[r²SCAN] Zr4V4SiGe3 in I4mm: lowest optical phonon at the zone centre (negative if imaginary) = 126.8 cm⁻¹
[MACE-MPA-0 (machine-learned potential)] NbRuRhCu in Pmmm, lattice fixed to that of NbRuNiCu: lowest optical phonon at the zone centre (negative if imaginary) = 155.4 cm⁻¹
[PET-MAD-S 1.6 (machine-learned potential)] vacancy-ordered double perovskite Cs2HfBr6 in Fm-3m: formation energy = -2.05 eV/atom [expt.: formation enthalpy -1793 kJ/mol, or -2.065 eV/atom (298 K)]
[HSE06+D3] InGa3Te3Se in P3m1, -1.5% biaxial strain in the (0001) plane: volume = 30.1 Å³/atom